DFT results

Q: What does r2SCAN give for NaZn2GaO4 in I-42m?
A: The calculated energy gap is 2.12 eV.

Q: What does r2SCAN give for KYTe2 in R-3m?
A: The ε_inf is 5.90.

Q: What does G0W0@r2SCAN (with r2SCAN's spin-orbit coupling added) give for TlSnIF2 in Cm, #8?
A: The calculated smallest direct gap from G0W0 with spin-orbit coupling is 4.10 eV and the lowest direct bandgap relative to the fundamental bandgap (one-shot GW with spin-orbit interaction) is 0.19 eV.

Q: What does a learned potential, which relaxed it where DFT didn't give for RhPb2 in I4/mmm, #139?
A: The average atomic volume at the MLIP-relaxed geometry is 22.29 A^3/atom, the ΔEf (MLIP-only relaxation) is 0.000 eV/atom and the ML-predicted energy above hull at the ML-relaxed geometry is 100 meV per atom.

Task: estimate the r2SCAN result for BeB2P3 in Imm2, #44.
Answer: ΔHf -0.31 eV/atom

Task: estimate the HSE06 result for Tl3PO4 in P6_3, #173.
Answer: mean atomic volume 21.7 A^3/atom

Task: estimate the r2SCAN result for Na2RhH3 in Immm.
Answer: line resistivity at 8 nm linewidth and 300 K (square cross-section, r2SCAN) 12.0 μΩ·cm

Q: What does r2SCAN+rVV10 give for K3WOHS4 in Pmn2_1, #31?
A: The magnetic moment per atom is 0.00 μB/atom.

Task: estimate the r2SCAN result for TmAl3 in Pm-3m, #221.
Answer: ΔHf -0.45 eV/atom

Q: What does r2SCAN, averaged at 300 K give for Li2BaSnS4 in I-42m, #121?
A: The avg. mh* is 1.09 m₀.

Task: estimate the r2SCAN result for AgBC4N4 in P-43m, #215.
Answer: magnetic moment per atom 0.00 μB/atom

Task: estimate the r2SCAN result for YPd in Cmcm, #63.
Answer: phonon-limited resistivity along the most conductive direction at room temperature 10.90 μΩ·cm